With DFT-PBE, we obtain for a two-dimensional structure of Bi4S5Te an electron affinity of 5.28 eV.

Calculations on the AlCu3In2O6 (010) surface (C2/m, no. 12) (4.7 Å thin film) with DFT-PBEsol yield an E_surf of 1.12 J/m².

With DFT-PBEsol, we obtain for a neutral silicon vacancy (V_Si) (10-fold site) in Si3Ta5 (Fmmm, no. 69) (32 atoms/cell) a density of states within about 0.4 eV of the Fermi energy of 0.364 states/eV per atom.

With PW91, we obtain for the CdMgO4Zn2 (010) surface (Amm2, no. 38) (12.0 Å thin film) a calculated energy band gap of 0.00 eV.

With PET-MAD-S 1.6+D3(BJ) (machine-learned potential), we obtain for O6ScSr2V (I4/m, no. 87) a cell volume per atom of 12.1 Å³ per atom.

With DFT-PBE, we obtain for the AlCoW (0001) surface (P3_112, no. 151) (4.3 Å thin film) a work function φ of 4.54 eV.

With DFT-PBE, we obtain for the 15R-SZn (11-20) surface (3.8 Å thin film) a calculated energy band gap of 2.95 eV. Measurements on bulk SZn (zincblende, F-43m) find a band gap of 3.7 eV (300 K).

Calculations on chlorine substituting for carbon (Cl_C) (site 3 of 4) in CHfNTi (Pm, no. 6) (25% Cl-doped) with DFT-PBEsol yield a density of states within about 0.4 eV of the Fermi energy of 0.374 states/eV per atom.

With DFT-r2SCAN, we obtain for the (10-10) surface of Cd3In (R-3m) (5.8 Å film) (remark: doubtful: it includes the strain energy of another functional's geometry) an E_surf of 0.43 J/m².

With DFT-PBEsol, we obtain for CsGeI3 (R3m) an electron effective mass m* of 0.19 m_0.

With DFT-PBEsol, we obtain for C2ScTa (R-3m, no. 166) a calculated energy band gap of 0.00 eV.

With WC, we obtain for the α-Cr (111) surface (8.9 Å thin film) (remark: doubtful: it includes the strain energy of another functional's geometry) an E_surf of 3.74 J/m². Measurements on Cr (bcc, Im-3m) find a mean surface energy of 2.2 J/m².

With DFT-PBEsol, we obtain for a (110) film of Pd (about 8 Å thick, with Ag for the outermost Pd) a density of states within about 0.2 eV of the Fermi energy of 1.292 states/eV per atom.

Calculations on O8SiSnTiZr (P-1, no. 2) with MACE-MPA-0 (machine-learned potential) yield a heat of formation of -2.70 eV/atom.

Calculations on zinc substituting for copper (Zn_Cu) (site 1 of 2) in Cu3PTe4 (I-42m, no. 121) (substitution level 1/12) with DFT-PBEsol yield a density of states within about 0.4 eV of the Fermi energy of 0.313 states/eV per atom.

Calculations on the PbPd2Y2 (100) surface (P4/mbm, no. 127) (11.6 Å thin film) with DFT (LDA) (remark: doubtful) yield a density of states within about 0.2 eV of the Fermi energy of 0.532 states/eV per atom.